Relaxed structures from a DFT study of CH2C adsorbed on Al/Rh-terminated RhAl(110) precovered with 4.9 AlCl per nm²

They can include metastable forms and reference structures, such as a clean host or a free molecule. Learned potentials proposed many of the starting structures, and made any amorphous part.

A slab (Al37C2Cl5H2Rh32), relaxed in rev-vdW-DF2 with the first 32 atoms held:
78
Lattice="10.3569 0 0 -3.4523 9.7646 0 0 0 22.5" pbc="T T F"
Rh 0.863 1.221 6
Al 3.452 1.221 6
Rh 6.042 1.221 6
Al 8.631 1.221 6
Al 0 3.662 6
Rh 2.589 3.662 6
Al 5.178 3.662 6
Rh 7.768 3.662 6
Rh -0.863 6.103 6
Al 1.726 6.103 6
Rh 4.315 6.103 6
Al 6.905 6.103 6
Al -1.726 8.544 6
Rh 0.863 8.544 6
Al 3.452 8.544 6
Rh 6.042 8.544 6
Al 0 0 8.114
Rh 2.589 0 8.114
Al 5.178 0 8.114
Rh 7.768 0 8.114
Rh -0.863 2.441 8.114
Al 1.726 2.441 8.114
Rh 4.315 2.441 8.114
Al 6.905 2.441 8.114
Al -1.726 4.882 8.114
Rh 0.863 4.882 8.114
Al 3.452 4.882 8.114
Rh 6.042 4.882 8.114
Rh -2.589 7.324 8.114
Al 0 7.324 8.114
Rh 2.589 7.324 8.114
Al 5.179 7.324 8.114
Rh 0.847 1.232 10.219
Al 3.448 1.219 10.232
Rh 6.023 1.197 10.218
Al 8.632 1.206 10.212
Al 0.015 3.653 10.224
Rh 2.597 3.661 10.21
Al 5.17 3.657 10.215
Rh 7.777 3.664 10.217
Rh -0.872 6.113 10.225
Rh 4.339 6.08 10.234
Al 6.915 6.104 10.228
Al -1.716 8.536 10.22
Al 3.439 8.536 10.227
Rh 6.064 8.535 10.215
Rh 0.871 8.558 10.234
Al 1.754 6.127 10.255
Al 6.941 2.383 12.197
Rh 4.337 2.505 12.324
Rh 0.851 4.825 12.297
Al -1.699 4.872 12.321
Al 0.108 7.271 12.339
Al 5.226 7.308 12.321
Rh -0.922 9.707 12.306
Al -3.449 9.757 12.334
Al 1.788 2.386 12.384
Rh 9.487 2.415 12.444
Al 3.397 4.907 12.429
Rh 6.076 4.87 12.432
Rh 2.735 7.34 12.377
Rh 4.382 9.694 12.372
Rh -2.569 7.294 12.481
Al 4.987 0.12 12.618
C 2.87 9.046 13.737
Al 5.398 3.341 14.266
Al 0.077 3.773 14.285
Al -1.563 8.656 14.339
Al 8.503 1.158 14.374
Al 6.879 6.098 14.363
C 2.983 8.006 14.644
H 3.94 7.724 15.103
H 2.099 7.641 15.183
Cl 6.806 2.238 15.733
Cl 9.637 0.169 15.924
Cl -0.845 8.311 16.295
Cl -0.053 4.003 16.376
Cl 6.444 5.96 16.431

A slab (Al37C2Cl5H2Rh32), relaxed in rev-vdW-DF2 with the first 32 atoms held:
78
Lattice="10.3569 0 0 -3.4523 9.7646 0 0 0 22.5" pbc="T T F"
Rh 0.863 1.221 6
Al 3.452 1.221 6
Rh 6.042 1.221 6
Al 8.631 1.221 6
Al 0 3.662 6
Rh 2.589 3.662 6
Al 5.178 3.662 6
Rh 7.768 3.662 6
Rh -0.863 6.103 6
Al 1.726 6.103 6
Rh 4.315 6.103 6
Al 6.905 6.103 6
Al -1.726 8.544 6
Rh 0.863 8.544 6
Al 3.452 8.544 6
Rh 6.042 8.544 6
Al 0 0 8.114
Rh 2.589 0 8.114
Al 5.178 0 8.114
Rh 7.768 0 8.114
Rh -0.863 2.441 8.114
Al 1.726 2.441 8.114
Rh 4.315 2.441 8.114
Al 6.905 2.441 8.114
Al -1.726 4.882 8.114
Rh 0.863 4.882 8.114
Al 3.452 4.882 8.114
Rh 6.042 4.882 8.114
Rh -2.589 7.324 8.114
Al 0 7.324 8.114
Rh 2.589 7.324 8.114
Al 5.179 7.324 8.114
Rh 0.898 1.207 10.238
Al 3.457 1.218 10.206
Al 8.641 1.24 10.23
Rh 6.032 1.253 10.2
Rh 2.615 3.634 10.239
Al -0.009 3.668 10.223
Al 5.177 3.668 10.246
Rh 7.729 3.678 10.243
Rh -0.89 6.134 10.242
Al 1.712 6.086 10.23
Rh 4.327 6.076 10.213
Al 6.901 6.105 10.236
Al -1.733 8.543 10.243
Rh 0.831 8.541 10.199
Al 3.456 8.541 10.208
Rh 6.07 8.542 10.212
Al 1.778 9.727 12.192
Rh -0.843 2.568 12.329
Rh 0.75 4.822 12.328
Rh 2.603 7.343 12.291
Al 5.147 7.346 12.263
Rh 4.301 9.746 12.291
Al 10.262 0.095 12.365
Al 1.762 2.415 12.412
Rh 4.337 2.424 12.426
Al 6.987 2.393 12.424
Al 3.333 4.939 12.367
Al 8.581 4.918 12.39
Al 0.074 7.262 12.423
Rh -0.838 9.749 12.418
Rh 6.001 4.906 12.499
Rh 7.73 7.356 12.494
C 0.45 3.346 13.771
Al 3.794 0.971 14.318
Al 3.446 8.549 14.256
Al -1.793 8.647 14.344
Al 5.063 3.688 14.352
Al 6.699 6.252 14.471
C 0.81 3.094 15.042
H 0.401 2.244 15.603
H 1.477 3.766 15.598
Cl 4.862 7.551 15.75
Cl 1.877 9.658 15.747
Cl 7.676 5.606 16.259
Cl 4.537 3.444 16.41
Cl -1.702 9.301 16.383

A slab (Al37C2Cl5H2Rh32), relaxed in rev-vdW-DF2 with the first 32 atoms held:
78
Lattice="10.3569 0 0 -3.4523 9.7646 0 0 0 22.5" pbc="T T F"
Rh 0.863 1.221 6
Al 3.452 1.221 6
Rh 6.042 1.221 6
Al 8.631 1.221 6
Al 0 3.662 6
Rh 2.589 3.662 6
Al 5.178 3.662 6
Rh 7.768 3.662 6
Rh -0.863 6.103 6
Al 1.726 6.103 6
Rh 4.315 6.103 6
Al 6.905 6.103 6
Al -1.726 8.544 6
Rh 0.863 8.544 6
Al 3.452 8.544 6
Rh 6.042 8.544 6
Al 0 0 8.114
Rh 2.589 0 8.114
Al 5.178 0 8.114
Rh 7.768 0 8.114
Rh -0.863 2.441 8.114
Al 1.726 2.441 8.114
Rh 4.315 2.441 8.114
Al 6.905 2.441 8.114
Al -1.726 4.882 8.114
Rh 0.863 4.882 8.114
Al 3.452 4.882 8.114
Rh 6.042 4.882 8.114
Rh -2.589 7.324 8.114
Al 0 7.324 8.114
Rh 2.589 7.324 8.114
Al 5.179 7.324 8.114
Rh 0.873 1.216 10.201
Rh 6.05 1.211 10.229
Al 8.633 1.22 10.228
Al 5.18 3.645 10.226
Al 0.006 3.654 10.222
Rh 7.763 3.665 10.194
Rh -0.859 6.103 10.233
Al 1.714 6.101 10.231
Rh 4.286 6.089 10.222
Al 6.906 6.087 10.214
Al -1.721 8.547 10.225
Rh 0.885 8.534 10.224
Rh 6.063 8.54 10.21
Al 3.451 8.553 10.227
Al 3.479 1.244 10.262
Rh 2.577 3.683 10.255
Al 5.226 7.276 12.196
Rh -0.814 2.467 12.302
Al 8.627 4.862 12.307
Al -0.001 7.326 12.325
Rh -0.891 9.725 12.301
Al 5.13 0.024 12.429
Al 10.308 0.054 12.401
Al 1.801 2.377 12.357
Al 7.027 2.384 12.437
Rh 4.482 2.45 12.385
Rh 6.115 4.804 12.38
Al 3.395 4.911 12.383
Rh 2.583 7.331 12.415
Rh 7.76 7.311 12.435
Rh 4.31 9.71 12.354
Rh 0.832 4.877 12.464
C 4.576 4.182 13.737
Al 1.777 6.053 14.344
Al 3.819 8.386 14.274
Al -1.657 8.675 14.291
Al -0.147 3.51 14.353
Al 6.836 6.039 14.363
C 4.657 3.147 14.653
H 5.6 2.853 15.132
H 3.756 2.792 15.17
Cl 5.249 7.161 15.728
Cl 8.058 4.947 15.822
Cl 0.588 2.872 16.235
Cl 1.74 6.479 16.419
Cl -1.63 8.738 16.395

A slab (Al37C2Cl5H2Rh32), relaxed in rev-vdW-DF2 with the first 32 atoms held:
78
Lattice="10.3569 0 0 -3.4523 9.7646 0 0 0 22.5" pbc="T T F"
Rh 0.863 1.221 6
Al 3.452 1.221 6
Rh 6.042 1.221 6
Al 8.631 1.221 6
Al 0 3.662 6
Rh 2.589 3.662 6
Al 5.178 3.662 6
Rh 7.768 3.662 6
Rh -0.863 6.103 6
Al 1.726 6.103 6
Rh 4.315 6.103 6
Al 6.905 6.103 6
Al -1.726 8.544 6
Rh 0.863 8.544 6
Al 3.452 8.544 6
Rh 6.042 8.544 6
Al 0 0 8.114
Rh 2.589 0 8.114
Al 5.178 0 8.114
Rh 7.768 0 8.114
Rh -0.863 2.441 8.114
Al 1.726 2.441 8.114
Rh 4.315 2.441 8.114
Al 6.905 2.441 8.114
Al -1.726 4.882 8.114
Rh 0.863 4.882 8.114
Al 3.452 4.882 8.114
Rh 6.042 4.882 8.114
Rh -2.589 7.324 8.114
Al 0 7.324 8.114
Rh 2.589 7.324 8.114
Al 5.179 7.324 8.114
Rh 0.837 1.239 10.225
Al 3.446 1.22 10.23
Rh 6.047 1.206 10.215
Al 8.629 1.209 10.23
Al 0.004 3.663 10.227
Rh 2.591 3.665 10.215
Al 5.163 3.664 10.226
Rh 7.769 3.675 10.22
Rh -0.885 6.123 10.235
Al 1.732 6.118 10.227
Rh 4.345 6.087 10.23
Al 6.909 6.108 10.234
Al -1.728 8.545 10.232
Rh 0.85 8.545 10.203
Al 3.44 8.546 10.202
Rh 6.044 8.531 10.244
Al 6.923 2.418 12.213
Al 10.335 0.013 12.328
Rh 4.328 2.486 12.341
Rh 0.85 4.845 12.298
Al -1.724 4.9 12.33
Rh 2.612 7.492 12.3
Rh -0.906 9.724 12.316
Al 1.783 2.394 12.397
Rh 9.48 2.435 12.443
Rh 6.042 4.881 12.44
Al 3.377 4.951 12.389
Al 0.081 7.288 12.389
Al 5.188 7.308 12.351
Al 5.069 0.07 12.468
Rh 7.761 7.327 12.491
Rh 4.243 9.744 12.456
C 3.846 8.153 13.793
Al 5.377 3.362 14.281
Al 0.091 3.808 14.288
Al 8.506 1.272 14.393
Al 6.785 6.162 14.38
Al -1.608 8.701 14.354
C 4.174 7.696 15.022
H 3.704 6.789 15.421
H 4.814 8.247 15.719
Cl 6.81 2.255 15.774
Cl 9.826 0.438 15.908
Cl -0.882 8.409 16.313
Cl 0.051 4.092 16.374
Cl 6.725 5.832 16.475

A slab (Al37Cl5Rh32), relaxed in rev-vdW-DF2 with the first 32 atoms held:
74
Lattice="10.3569 0 0 -3.4523 9.7646 0 0 0 22.5" pbc="T T F"
Rh 0.863 1.221 6
Al 3.452 1.221 6
Rh 6.042 1.221 6
Al 8.631 1.221 6
Al 0 3.662 6
Rh 2.589 3.662 6
Al 5.178 3.662 6
Rh 7.768 3.662 6
Rh -0.863 6.103 6
Al 1.726 6.103 6
Rh 4.315 6.103 6
Al 6.905 6.103 6
Al -1.726 8.544 6
Rh 0.863 8.544 6
Al 3.452 8.544 6
Rh 6.042 8.544 6
Al 0 0 8.114
Rh 2.589 0 8.114
Al 5.178 0 8.114
Rh 7.768 0 8.114
Rh -0.863 2.441 8.114
Al 1.726 2.441 8.114
Rh 4.315 2.441 8.114
Al 6.905 2.441 8.114
Al -1.726 4.882 8.114
Rh 0.863 4.882 8.114
Al 3.452 4.882 8.114
Rh 6.042 4.882 8.114
Rh -2.589 7.324 8.114
Al 0 7.324 8.114
Rh 2.589 7.324 8.114
Al 5.179 7.324 8.114
Rh 0.862 1.223 10.208
Al 3.468 1.244 10.242
Rh 6.067 1.199 10.213
Al 8.622 1.228 10.246
Al 5.17 3.632 10.239
Al 0.002 3.652 10.236
Rh 2.551 3.689 10.235
Rh 7.763 3.654 10.183
Rh -0.853 6.105 10.225
Al 1.727 6.092 10.248
Rh 4.285 6.104 10.198
Al 6.907 6.094 10.214
Rh 0.889 8.531 10.229
Al -1.724 8.555 10.232
Al 3.45 8.556 10.238
Rh 6.057 8.552 10.207
Al 5.221 7.288 12.202
Rh 4.338 2.437 12.266
Rh -0.849 2.49 12.318
Rh 6.078 4.901 12.288
Al 8.614 4.878 12.277
Al -0.002 7.33 12.314
Rh -0.889 9.737 12.304
Al 5.119 0.043 12.444
Al 10.292 0.071 12.4
Al 1.781 2.388 12.44
Al 3.543 4.821 12.43
Rh -2.586 7.336 12.426
Rh 2.604 7.294 12.437
Rh 4.284 9.727 12.374
Al 6.913 2.459 12.507
Rh 0.864 4.873 12.492
Al 6.809 5.992 14.322
Al 3.83 8.389 14.297
Al -1.66 8.688 14.29
Al -0.276 3.572 14.398
Al 1.698 6.111 14.361
Cl 8.192 4.94 15.745
Cl 5.284 7.162 15.748
Cl 0.552 2.847 16.212
Cl 1.693 6.53 16.435
Cl -1.642 8.719 16.392
